Calculated properties

Mn3Ta5 (No. 123); r²SCAN-L; reflectance R at λ = 589 nm 61.52 %; real refractive index (589 nm) 4.807; real refractive index (193 nm) 1.508; imaginary part of the refractive index at 193 nm 2.948